Q: What does r2SCAN give for Ti3NiTe6 (R-3)?
A: The elastic constant C33 is 86.45 GPa, the elastic constant C44 is 34.30 GPa, the νH is 0.245, the polycrystalline longitudinal elastic wave velocity vl is 3.817 km s⁻¹, the polycrystalline transverse sound velocity is 2.218 km s⁻¹ and the Debye temperature (elastic) is 253.2 K.

Q: What does r2SCAN give for BaLuTe2H (P4/mmm) (keeping the BaLuTe2F lattice)?
A: The elastic constant C33 is 74.24 GPa, the elastic constant C44 is 16.50 GPa, the νH is 0.237, the polycrystalline longitudinal elastic wave velocity vl is 3.459 km s⁻¹, the polycrystalline transverse sound velocity is 2.032 km s⁻¹ and the Debye temperature (elastic) is 214.2 K.

Task: estimate the r2SCAN result for Mg2Hf2Sc (I4/mmm).
Answer: elastic constant C33 90.63 GPa, elastic constant C44 55.60 GPa, νH 0.266, polycrystalline longitudinal elastic wave velocity vl 4.177 km s⁻¹, polycrystalline transverse sound velocity 2.359 km s⁻¹ and Debye temperature (elastic) 278.0 K

Task: estimate the PBEsol result for Al2V3Mo2 (R-3m).
Answer: elastic constant C33 316.2 GPa, elastic constant C44 58.64 GPa, νH 0.332, polycrystalline longitudinal elastic wave velocity vl 6.581 km s⁻¹, polycrystalline transverse sound velocity 3.300 km s⁻¹ and Debye temperature (elastic) 454.9 K

Task: estimate the r2SCAN result for CaLaFe4Si4 (P4/mmm) (keeping the CaLaFe4Ge4 lattice).
Answer: elastic constant C33 56.07 GPa, elastic constant C44 44.31 GPa, νH 0.133, polycrystalline longitudinal elastic wave velocity vl 4.892 km s⁻¹, polycrystalline transverse sound velocity 3.184 km s⁻¹ and Debye temperature (elastic) 398.0 K

Task: estimate the PBEsol result for AuCoS2 (R-3m).
Answer: elastic constant C33 371.1 GPa, elastic constant C44 26.01 GPa, νH 0.339, polycrystalline longitudinal elastic wave velocity vl 4.788 km s⁻¹, polycrystalline transverse sound velocity 2.366 km s⁻¹ and Debye temperature (elastic) 312.1 K

Q: What does HSE06 give for Zr3NbMg2C2 (P3m1)?
A: The elastic constant C33 is 182.5 GPa, the elastic constant C44 is 24.69 GPa, the νH is 0.286, the polycrystalline longitudinal elastic wave velocity vl is 5.846 km s⁻¹, the polycrystalline transverse sound velocity is 3.199 km s⁻¹ and the Debye temperature (elastic) is 404.1 K.

Q: What does r2SCAN+D3(BJ) give for VS2H (R3m) (keeping the NbS2H lattice)?
A: The elastic constant C33 is 18.30 GPa and the νH is 0.164.

Task: estimate the PBEsol result for Sr2Ti2P2OF2 (I4/mmm).
Answer: elastic constant C33 103.5 GPa, elastic constant C44 44.70 GPa, νH 0.264, polycrystalline longitudinal elastic wave velocity vl 5.962 km s⁻¹, polycrystalline transverse sound velocity 3.377 km s⁻¹ and Debye temperature (elastic) 438.6 K

Q: What does rev-vdW-DF2 give for TiSeS (P-4m2)?
A: The elastic constant C33 is 25.93 GPa, the elastic constant C44 is 7.58 GPa and the νH is 0.281.

Q: What does r2SCAN give for Rb5AgO2Te (P4/mmm)?
A: The elastic constant C33 is 46.31 GPa, the elastic constant C44 is 6.74 GPa, the νH is 0.306, the polycrystalline longitudinal elastic wave velocity vl is 3.038 km s⁻¹, the polycrystalline transverse sound velocity is 1.606 km s⁻¹ and the Debye temperature (elastic) is 164.6 K.

Task: estimate the HSE06 result for Nb2GeAs3 (P-4m2).
Answer: elastic constant C33 301.7 GPa, elastic constant C44 79.60 GPa, νH 0.298, polycrystalline longitudinal elastic wave velocity vl 5.608 km s⁻¹, polycrystalline transverse sound velocity 3.010 km s⁻¹ and Debye temperature (elastic) 388.7 K

Q: What does HSE06 give for MgP2O6 (magnesium metaphosphate) (P-31m) (keeping the MgAs2O6 lattice)?
A: The elastic constant C33 is 155.1 GPa, the elastic constant C44 is 45.23 GPa, the νH is 0.167, the polycrystalline longitudinal elastic wave velocity vl is 7.750 km s⁻¹, the polycrystalline transverse sound velocity is 4.902 km s⁻¹ and the Debye temperature (elastic) is 746.6 K.

Task: estimate the r2SCAN+D3(BJ) result for HfS2 (hafnium disulphide) (P-3m1) (keeping the HfSe2 lattice).
Answer: elastic constant C33 6.55 GPa, elastic constant C44 5.00 GPa and νH 0.116

Task: estimate the r2SCAN result for RbAlBiH (R3m).
Answer: elastic constant C33 41.23 GPa, elastic constant C44 12.00 GPa, νH 0.242, polycrystalline longitudinal elastic wave velocity vl 3.149 km s⁻¹, polycrystalline transverse sound velocity 1.837 km s⁻¹ and Debye temperature (elastic) 197.2 K

Task: estimate the PBEsol result for LiRhSe2 (P-3m1) (under an applied pressure of 4 GPa).
Answer: elastic constant C33 83.76 GPa, elastic constant C44 47.68 GPa, νH 0.274, polycrystalline longitudinal elastic wave velocity vl 4.557 km s⁻¹, polycrystalline transverse sound velocity 2.543 km s⁻¹ and Debye temperature (elastic) 331.4 K